Calculated properties

splitting of the germanium–oxygen bond in Ge(OH)$_{3}$-OH by the joint action of HF and the H$_{3}$O⁺ cation in water, microsolvated by 3 additional H2O, c(preassociated etchant) = 1 mol/L, associative path / ωB97M-V/SMD//B3LYP-D4 (remark: this method missed its lab check) / electronic energy ΔE of the third TS (rupture of the Ge–O bond) measured from the isolated reactants: -53.9 kJ/mol / electronic energy ΔE of the product complex referenced to the free reactants: -65.5 kJ/mol
H$_{3}$PO$_{4}$-induced Si–N bond scission at the Si(OH)$_{2}$-NH unit of the silicon nitride model ring Si(OH)$_{2}$NH(SiH$_{2}$NH)$_{2}$ in water, 3 additional explicit water molecules, 1 M etchant, associative mechanism / ωB97M-V/SMD//B3LYP-D4 (remark: this method missed its lab check) / electronic energy ΔE of the third TS (rupture of the Si–N bond) measured from the isolated reactants: -61.6 kJ/mol / electronic energy ΔE of the product complex referenced to the free reactants: -128.7 kJ/mol
Si–C bond scission in Si(CH$_{3}$)$_{2}$(OH)-CH$_{3}$, a molecular model of low-k organosilicate glass, via acidic hydrolysis with H$_{3}$O⁺ in water, microsolvated by 3 additional H2O, c(etchant) = 1 mol/L, dissociative path / ωB97M-V/SMD//B3LYP-D4 (remark: this method missed its lab check; no saddle was found, so a constrained structure stands in for it; probably too high, as the hydronium must stay beside the bond) / electronic energy of the third transition state relative to the separated reactants (Si-O forms and H transfer): 78.0 kJ/mol
the aqueous cleavage of the Si-N bond of Si(NH2)F2-NHSiH3 (a cluster model of silicon nitride) by HF2⁻, 3 further explicit waters, etchant at 1 mol/L, associative path / ωB97M-V/SMD//B3LYP-D4 (remark: this method missed its lab check; no saddle was found, so a constrained structure stands in for it) / electronic energy ΔE of the third TS (rupture of the Si–N bond) measured from the isolated reactants: -40.2 kJ/mol
the aqueous cleavage of the Zr-O bond of Zr(OH)3-OSi(OH)3 (a cluster model of a silicate of Zr) by HCl, 3 further explicit waters, etchant at 1 mol/L, its parts already together, a path on which the metal first binds the new group / ωB97M-V/SMD//B3LYP-D4 (remark: this method missed its lab check; the vibrations don't confirm a saddle; includes the metal's uptake of water; the metal may hold too few waters; forms with a further bridge, which can be much lower, were left out) / electronic energy ΔE of the third TS (rupture of the Zr–O bond) measured from the isolated reactants: -89.0 kJ/mol
Si nitride Si-N bond cleavage by HF$_{2}$⁻ (Si(OH)F$_{2}$-NHSiH$_{3}$ cluster, aqueous phase), 3 additional explicit water molecules, 1 M etchant, associative mechanism / ωB97M-V/SMD//B3LYP-D4 (remark: this method missed its lab check; no saddle was found, so a constrained structure stands in for it) / electronic energy ΔE of the third TS (rupture of the Si–N bond) measured from the isolated reactants: -59.1 kJ/mol
aqueous cleavage of the Si-O bond of Si(OSi(OH)3)(OH)2-OSi(OH)3 (a cluster model of SiO2) by water, associative mechanism, in pure water, 3 extra water molecules treated explicitly / ωB97M-V/SMD//B3LYP-D4 (remark: this method missed its lab check; a structure keeps a stray imaginary mode) / electronic energy ΔE of the third TS (rupture of the Si–O bond) measured from the isolated reactants: 9.7 kJ/mol
reaction of SiF$_{3}$–OSi(OH)$_{3}$ (model compound for SiO$_{2}$) with H$_{3}$PO$_{4}$ and the H$_{3}$O⁺ ion that cleaves the Si–O linkage in water, microsolvated by 3 additional H2O, c(preassociated etchant) = 1 mol/L, associative path / ωB97M-V/SMD//B3LYP-D4 (remark: this method missed its lab check; a structure keeps a stray imaginary mode; the vibrations don't confirm a saddle) / E$_{elec}$(TS3, H transfer) − ΣE_elec(isolated reactants): -35.7 kJ/mol